With r²SCAN+SOC, we obtain for monoclinic Ca<sub>3</sub>Cd<sub>2</sub>As<sub>4</sub> (calcium cadmium arsenide) [C2/m, #12] a density of states within about 0.2 eV of the Fermi level of 0.086 states/eV per atom.
Calculations on tetragonal Br2 Ca1 Cl1 Pb2 Sb1 [P4/mmm, #123] with HSE yield a density of states within about 0.2 eV of the Fermi level of 0.087 states/eV per atom, a shear modulus (Hill average) of 14.44 GPa, a Young's modulus (Hill average) of 37.72 GPa, an elastic constant C11 of 71.21 GPa, an elastic constant C12 of 16.15 GPa and an elastic constant C13 of 11.66 GPa.
With rSCAN, we obtain for L21 TiNi<sub>2</sub>Sn a density of states within about 0.2 eV of the Fermi level of 0.611 states/eV per atom and a mean Fermi velocity of 3.369 10⁵ m/s.
Calculations on Ta3Si [I4/mmm] (on the lattice of Zr3Si) with N12 yield a density of states within about 0.2 eV of the Fermi level of 1.358 states/eV per atom and a mean Fermi velocity of 2.233 10⁵ m/s.